Formula & System & Method & Remark & Cl 2p3/2 CLS in the initial-state approximation, relative to Cl bonded to Si in isolated SiCl4 molecules [eV] \\
\hline
hexagonal La2O3(0001) hydroxylated to 10.0 OH groups/nm² & Cl atom (in Cl3Si; bonded to Si; one of 3 alike) of reacted SiCl4 (split into Cl3Si (on O) and Cl (on La)), adsorption density 0.83 nm⁻² & r2SCAN ΔSCF on r2SCAN+rVV10 geometries & not checked against measurements; one of several forms of this termination; the surface is metastable, as it has a lower form; other products may be lower & -1.86 \\